Computed values

crystal & symmetry & case & theory & remark & surface energy [J/m²] \\
\hline
hexagonal Ga1 Pt1 & P6/mmm, hexagonal & (20$\bar{2}$1) face & r2SCAN & - & 1.3 \\
monoclinic Al2 Pt1 Ru1 & P2$_{1}$, monoclinic & (010) face & r2SCAN & - & 2.0 \\
SnGe7Te8 & R3m & (01-15) surface & r²SCAN+rVV10 & - & 0.4 \\
monoclinic CuC$_{2}$H$_{6}$SeCl & P2$_{1}$/c, monoclinic & (102) face & r²SCAN+rVV10 & - & 0.2 \\
ZnSi2S & R3m & (0001) surface & r²SCAN+rVV10 & - & 1.1 \\
monoclinic S1 Te4 & C2, monoclinic & (11$\bar{1}$) face & r²SCAN+rVV10 & may be polar & 0.3 \\
GeSiH3 & C2/m & (001) surface & r²SCAN+rVV10 & - & 0.1 \\
IrZnGa & Fdd2 & (111) surface & r2SCAN & - & 1.6 \\